With DFT (r2SCAN), we obtain for Ti substituting for Mo at the unstable stacking fault for 1/2[1-11] slip on (110) in cubic Mo (space group Im-3m, No. 229) a Bader charge of Ti at the site nearest the fault plane of 1.17 e, a d_min(Ti–X) at the site nearest the fault plane, X = any neighboring atom of 2.74 angstrom, a Bader charge of Ti far from the fault of 1.20 e, a dNN(Ti) far from the fault of 2.742 angstrom and a defect relaxation volume away from the fault, in the bulk-like region of -0.2 Å3. Calculations on a Ti atom (bonded to 4 Cl, and to O of the surface) of intact adsorbed TiCl4 on non-crystalline InGaZnO4 carrying 6.9 OH per nm² of surface (coverage 0.86 per nm²) with r²SCAN on r²SCAN+rVV10 geometries (remark: one small patch, and a learned potential made the glass; the surface is metastable, as it has a lower form; a bond of the surface opens; less sure, as electrons probably drifted into a level that the hole pulls down) yield a Ti Bader charge (core-hole state, incl. hole charge) of 1.82 e and a Bader electron gain ΔN of the adsorbate in response to core ionization (overestimates the transferred charge) of 0.54. Calculations on a surface Ti atom (bonded to 5 N, and to N of the adsorbate; 0.1 Å above the adsorbate-free surface's top heavy atom) beside the adsorbed product of the step HfCp(NMe2)3 → Hf(C5H5)(NMe2)2* + NMe2* on clean TiN(100) (coverage 0.86 per nm²) with r²SCAN on r²SCAN+rVV10 geometries (remark: the program warned about the relaxation's electronic state; the product may have lower forms) yield a Bader charge on Ti in the ground state of 1.96 e and a Ti Bader charge (core-hole state, incl. hole charge) of 1.58 e. With DFT (r2SCAN), we obtain for Ti_Ta in hexagonal TaN (space group P-6m2, No. 187) a q_Bader(Ti) of 1.55 e, a Ti magnetic moment of 0.0 μ_B, a relaxation volume of -1.8 Å3, a closest Ti-N contact of 2.23 angstrom and a closest Ti-Ta contact of 2.86 angstrom. Calculations on brittle cleavage along a (111) sheet of Ti solutes occupying Al lattice sites in cubic Al (space group Fm-3m, No. 225) (3.63 Ti per nm² or 1 per 4 primitive cells of the plane, neutral cell, cut between atomic planes 2.30 Å apart, with Ti in the crystal before cleaving) with DFT (r2SCAN) yield a q_Bader(Ti) of 0.89 e, a closest Ti-Al contact of 2.822 angstrom and an expansion perpendicular to the sheet of 0.02 angstrom. With DFT (r2SCAN), we obtain for a Ti atom (bonded to 2 C at 2.04 to 2.08 Å and 4 Al at 2.79 to 3.10 Å; 4.1 Å into the electrode from the electrode's outer plane) in a stack of amorphous HfO2 between Ti3AlC(001) electrodes (remark: one small model of the interface; the stack's own moments are left out) a Bader charge on Ti in the ground state of 1.26 e. Calculations on one Ti atom on suspended single-layer 1H-MoS2 with a pair of neighbouring V_S in the upper face (where it lands from above) with r²SCAN+rVV10 yield a QTAIM charge of Ti of 1.19 e, a Hirshfeld spin moment of Ti of 0.00 μ_B, a net magnetic moment (spin) of 0 μ_B, a shortest Ti–Mo distance d_min of 2.55 angstrom and a shortest Ti–S distance d_min of 2.70 angstrom. With r²SCAN on r²SCAN+rVV10 geometries, we obtain for a surface Ti atom (bonded to 7 Si, and to Cl and 2 Si of the adsorbate; 0.1 Å above the adsorbate-free surface's top heavy atom) beside reacted Si2Cl6 (split into Cl2Si2 (on Si and Ti), 3 × Cl (on Ti) and Cl (on Si and Ti)) on clean C54-TiSi2(001) (coverage 0.64 per nm²) (remark: the thin slab distorts; the surface is metastable, as it has a lower form; other products may be lower) a Bader charge on Ti in the ground state of 1.35 e and a Ti Bader charge (core-hole state, incl. hole charge) of 0.95 e.